Calculated properties

compound, symmetry, system, method, result
Ti3W3Al2C4, "P-3m1, trigonal", -, LAK, "near-Fermi-level density of states (DOS, window half-width ≈ 0.4 eV) 0.311 states/eV per atom"
W2Hf2S7Se, "Pm, monoclinic", -, PBE, "near-Fermi-level density of states (DOS, window half-width ≈ 0.4 eV) 0.517 states/eV per atom"
HfW2TiO8, "Cmm2, orthorhombic", "(001) biaxial strain, ε = +0.75%", revPBE, "near-Fermi-level density of states (DOS, window half-width ≈ 0.4 eV) 0.438 states/eV per atom; strain energy per atom 1.154 meV atom⁻¹; average in-plane stress (σxx + σyy)/2 (tensile > 0) 2.389 GPa"
Zr2WVO8, "Cmmm, orthorhombic", "(001) biaxial strain, ε = -1.5%", LDA, "near-Fermi-level density of states (DOS, window half-width ≈ 0.4 eV) 0.508 states/eV per atom; spin polarisation of the electronic states near the Fermi level 55.19 %; maximum site-projected spin moment 2.115 Bohr magnetons"